DFT results

tetragonal Zr3TiO8 in No. 121, niobium incorporated on the zirconium sublattice (Nb_{Zr}) (4-fold site), substitution level 1/12 by vdW-DF-C09 → calculated maximum bandgap in the neighbourhood of the Fermi energy 3.006 eV, calculated energy separation between the highest filled and lowest empty states 0.000 eV
zinc-blende GaP in F-43m, Sb substituting for P, 1 in 16 by DFT-PBE (remark: doubtful: it includes the strain energy of another functional's geometry) → energy of substitution 0.9 eV
rock-salt ZrN by WC → DOS within ~0.4 eV of EF 0.337 states/eV per atom
CuAu-type NiPt, (110) slab, 5.7 Å thick layer by vdW-DF-C09 → DOS within ~0.2 eV of EF 1.762 states/eV per atom, spin polarisation in the vicinity of the Fermi level -38.35 %, maximum local spin moment 0.805 Bohr magnetons
MoSeTe, freestanding sheet by DFT-HSE06 → calculated bandgap energy 1.7 eV
triclinic Sb2STe2 in No. 1, bismuth incorporated on the antimony sublattice (Bi_{Sb}) (site 4 of 6), substitution level 1/12 by r2SCAN+rVV10 (remark: doubtful: it includes the strain energy of another functional's geometry) → energy of substitution -0.3 eV
orthorhombic Y2Ni2Ge in No. 71, (100) slab, 8.2 Å thick layer by PET-OMat-S (machine-learned potential) → specific surface energy 1.3 J m⁻²
monoclinic YSc4N5 in No. 12, neutral scandium vacancy (V_{Sc}) (site 2 of 2), pure-element reservoirs, 30-atom supercell by SevenNet-l3i5 (machine-learned potential) → defect formation enthalpy ΔHf 7.9 eV
Sr2GaAl2Ge in Pmm2, Pb substituting for Ga, 1 in 4 by PBE+D3(BJ) → DOS within ~0.4 eV of EF 0.354 states/eV per atom
zinc-blende GeC in No. 216 by DFT-PBEsol → calculated bandgap energy 1.5 eV
Ni2GeSi in Pmn21, (010) surface, 10.7 Å film by WC (remark: doubtful: it includes the strain energy of another functional's geometry) → specific surface energy 2.0 J m⁻²
GeSiO4 in Pmn21, (100) surface, 8.3 Å film by PBE0@PBE → ionisation energy 8.7 eV
In3Sb3SeTe8 in Cm by PBE+D3(BJ) → V/N 30 Å^3/atom
rhombohedral CdCl2 in No. 166, freestanding sheet, layer count 5 by PBE+D3(BJ) → ionisation energy 7.9 eV
orthorhombic LiCuHgI4 in No. 16 by DFT-PBE → V/N 37 Å^3/atom
Ti3CN2 in P-3m1, (10-10) surface, 5.2 Å film by DFT-PBE → DOS within ~0.2 eV of EF 0.505 states/eV per atom